Calculated properties

| Compound | Space group | Method | Result |
|---|---|---|---|
| Mn2V | No. 139 | DFT (PBEsol) | E_form -0.1 eV atom⁻¹ |
| Ga2ZnBaGe | No. 119 | SevenNet-0 (machine-learned potential) | VRH shear modulus G 8.77 GPa; E_VRH 24.65 GPa; C11 53.75 GPa; C12 38.91 GPa; C13 36.35 GPa; C33 58.49 GPa |
| Cd2ZnBeSeTe3 | No. 38 | AM05+U | electron effective mass m* 0.11 m₀ |
| VZr3C2N2 | No. 187 | rev-vdW-DF2 | E_form -1.3 eV atom⁻¹ |